r²SCAN predicts that BiSbTi4O11 (space group No. 8) (remark: doubtful: the cell and its end members may not have kept one structure) has an enthalpy of mixing ΔH_mix from the C2/m end members Bi2Ti4O11 and Sb2Ti4O11 of -0.645 meV atom⁻¹.